Computed values

Compound & Space group & Functional & Result \\
\hline
Al4Au3GaY2 & P-4m2, No. 115 & DFT (r2SCAN) & shear modulus G 38.8 GPa; E 104 GPa; negative ratio of transverse to axial strain 0.34; density ρ 8.15 g cm⁻³; incompressibility K 107 GPa; A^U 0.26 \\
La2Pd6Si & Immm, No. 71 & DFT (r2SCAN) & nearest-neighbour Pd–Si distance 2.39 Å; nearest-neighbour La–Pd distance 2.98 Å \\
CeCs2Ho2S6 & C2/m, No. 12 & r²SCAN+rVV10 & 3p-projected electron count per S site in the occupied bands 4.8; S 3p-band center vs. VBM (occupied states) -1.20 eV \\
AgBa2LiP2 & P-6m2, No. 187 & r²SCAN+rVV10 & conduction-band effective mass parallel to the ab plane 0.37 m₀; conduction-band effective mass along c 1.6 m₀ \\
C17H15ClO2S & P-1, No. 2 & r²SCAN+rVV10 & 2p-projected electron count per C site in the occupied bands 2.8; C 2p-band center vs. VBM (occupied states) -4.74 eV; 1s-projected electron count per H site in the occupied bands 0.7; H 1s-band center vs. VBM (occupied states) -5.19 eV; 2p-projected electron count per O site in the occupied bands 4.4; O 2p-band center vs. VBM (occupied states) -3.92 eV \\
Sr3Pt4Ga4 & I-43m & DFT (r2SCAN) & average QTAIM atomic volume of Sr 19.6 Å³; average QTAIM atomic volume of Pt 27.1 Å³; average QTAIM atomic volume of Ga 18.4 Å³ \\
MnNbO6V & Cm, No. 8 & r²SCAN+U & hydrostatic pressure coefficient of the energy gap -52.9 meV/GPa; theoretical hydrostatic deformation potential of the gap (dE_g/dlnV) 5.45 eV; theoretical hydrostatic deformation potential of the lowest direct gap (dE/d ln V) 4.28 eV; slope of ln(magnetic moment) vs. ln(volume) -0.09; incompressibility K 103 GPa \\
Br2CeI4Na3 & C2, No. 5 & r²SCAN+U & Br 4p-band center vs. VBM (occupied states) -2.31 eV \\